Calculated properties

compound, space group, theory, remark, mixing energy relative to Hf3TaS2Te5Se and Ti3TaS2Te5Se in the Pm structure [meV per atom]
HfTi2TaS2Te5Se, No. 6, HSE12s, doubtful: it includes the strain energy of another functional's geometry, -9.468